First-principles data

## monoclinic Mg2Ge2As3P [No. 5]
the study of doping limits (r²SCAN, against HSE06's band edges) results
n-type doping limit below the conduction band minimum: 0.24 eV
p-type doping limit above the VBM: 0.21 eV
max(n-type doping limit below CBM, p-type doping limit above VBM): 0.24 eV

## Cu3Te2Se [Imm2]
r²SCAN+rVV10 results
remark: with most of the surface rearranged
elongation of the Wulff polyhedron: 1.09
flatness of the Wulff construction: 1.02
proportion of the equilibrium particle surface occupied by the dominant facet type: 38 %
Wulff-averaged surface energy: 0.415 J m-2
formation energy ΔE_f for a 5 nm crystallite: -0.003 eV per atom
Wulff shape sphericity Ψ: 0.93